Simulation summary

## hexagonal MoRuN2 in P6_3/mmc
PET-OMat-S (machine-learned potential) results
heat of formation: -0.01 eV/atom

## monoclinic Ta3Ti2C5 in C2/m
PBEsol results
heat of formation: -0.82 eV/atom

## coloradoite (HgTe)
r2SCAN+D3(BJ) results
remark: doubtful: it includes the strain energy of another functional's geometry
heat of formation: -0.20 eV/atom
lab value: formation enthalpy -7.6 kcal/mol (298 K)

## monoclinic Sn2GeSeTe2 in P2_1/m
PBE results
heat of formation: -0.25 eV/atom

## orthorhombic Ta2W3Ge2Si8 in Fmm2
LDA results
remark: doubtful: it includes the strain energy of another functional's geometry
heat of formation: -0.37 eV/atom

## monoclinic PdTa2S4Te2 in Cm
PBEsol results
remark: doubtful: it includes the strain energy of another functional's geometry
heat of formation: -0.72 eV/atom

## Sc2AlN3 in P-3m1
PW91 results
remark: doubtful: it includes the strain energy of another functional's geometry
heat of formation: -1.70 eV/atom

## La2Zn6Ge3 in P-62m
PBEsol results
heat of formation: -0.48 eV/atom

## rhombohedral ordered In0.6Ga0.4As0.6Sb0.4 in R3m
r2SCAN results
heat of formation: -0.29 eV/atom

## rhombohedral ordered Sn0.2Si0.8C in R3m
PBEsol results
heat of formation: 0.04 eV/atom

## stishovite (SiO2) in P42/mnm
PBE results
remark: doubtful: it includes the strain energy of another functional's geometry
heat of formation: -2.61 eV/atom
lab value: formation enthalpy -874.4 kJ/mol (stishovite, 298 K)

## InGaAsBi in R3m
PBE+D3 results
remark: doubtful: it includes the strain energy of another functional's geometry
heat of formation: -0.03 eV/atom

## monoclinic Lu2Si2O7 in C2/m
r2SCAN results
remark: doubtful: it includes the strain energy of another functional's geometry
heat of formation: -3.52 eV/atom

## CuAl2-type Ta2Ni in I4/mcm
optB88-vdW results
remark: doubtful: it includes the strain energy of another functional's geometry
heat of formation: -0.23 eV/atom

## cubic CeZr3O8 in Pm-3m
r2SCAN results
remark: doubtful: it includes the strain energy of another functional's geometry
heat of formation: -3.72 eV/atom

## Mg2SSe in P3m1
PBE results
heat of formation: -1.33 eV/atom